First-principles data

Crystal & System & Theory & Remark & per-atom activation energy of the permeation coefficient with H$_2$ gas as the reference state [eV] \\
\hline
one hydrogen atom introduced into the amorphous Ti$_{42}$Si$_8$N$_{50}$ structure & in one cell, at the highest saddle of the easiest endless path, with nearby atoms N 1.51, Ti 1.88, Si 1.94 Å away, without zero-point energy & PBEsol on rescaled r²SCAN geometries & not checked against measurements; for H in metallic glasses such barriers are mostly above the measured ones; a learned potential made the glass & 0.62 \\